Calculated properties

We ran PBEsol on Hg substituting for In (site 2 of 5) in In5N2As3 (space group Cm) (1 in 15) and found that its a is 6.836 Å, its b-axis lattice constant is 3.947 Å, its c-axis lattice parameter is 16.93 Å, its average distance from the impurity site to the 4 nearest atoms is 2.541 Å and its per-atom volume change ΔV/V0 is -0.004 %.

When a (110)-oriented Na2S surface (space group Fm-3m, No. 225) (20.3 Å slab) is calculated with HSE06@PBE, the EA is 2.0 eV.

We ran rev-vdW-DF2 on an ultrathin sheet of Ge2PbC3 (space group P3m1, No. 156) (1L) and found that its avg. NN distance rNN is 1.962 Å, its out-of-plane distance between the outermost atoms is 7.624 Å and its a is 2.999 Å.

We ran PBEsol on Ga4AlAs2P2Sb (space group Cm) and found that its average volume per atom is 23 Å3/atom.

When a (0001)-oriented Mn3Sn surface (space group P63/mmc, No. 194) (8.5 Å slab) is calculated with PBEsol, the surface energy σ is 1.9 J/m2.

We ran PBE on Sc5AlN6 (space group C2/m, No. 12) and found that its K0 is 203 GPa.

We ran PBE+D3(BJ) on a (100)-oriented CuSn4AuBi4 surface (space group C2, No. 5) (13.2 Å slab) and found that its work function Φ is 4.1 eV.

We ran LDA on As at the S position in a sheet of WS2 (1/24 substitution) (remark: doubtful: it includes the strain energy of another functional's geometry) and found that its ΔE_sub is 2.6 eV.

We ran PBE on the (100) surface of Ga2AlAs2Sb (space group Imm2) (4.2 Å film) and found that its EA is 4.0 eV.

We ran PBE+D3(BJ) on an ultrathin sheet of ScCl3 (space group R-3, No. 148) (1L) and found that its avg. NN distance rNN is 2.495 Å, its out-of-plane distance between the outermost atoms is 2.852 Å and its a is 6.360 Å.

When a (100)-oriented Al3P2As surface (space group Pmn21, No. 31) (7.9 Å slab) is calculated with PET-OMAD-S (machine-learned potential), the surface energy σ is 0.9 J/m2.

When a (10-10)-oriented hexagonal ZnTe surface (space group P63mc, No. 186) (14.8 Å slab) is calculated with PBE (remark: doubtful: it includes the strain energy of another functional's geometry), the surface energy σ is 0.2 J/m2. Experimentally, ZnTe (F-43m) has a surface energy of 0.56 J/m² ((110) face, fracture energy, fracture experiments).